Calculated properties

Task: estimate the HSE06 result for AlSiCN in P3m1.
Answer: calculated smallest direct band-gap energy Eg,dir 5.38 eV

Q: What does HSE06 give for CsZnI3 in Cmc2_1?
A: The calculated smallest direct band-gap energy Eg,dir is 4.08 eV and the calculated band gap in the presence of spin-orbit coupling is 3.78 eV.

Q: What does HSE06 give for Gd3In5O12 in Ia-3d?
A: The calculated smallest direct band-gap energy Eg,dir is 3.40 eV and the calculated band gap in the presence of spin-orbit coupling is 3.39 eV.

Q: What does HSE06 give for YIr2O6 in P-31m?
A: The calculated smallest direct band-gap energy Eg,dir is 0.89 eV.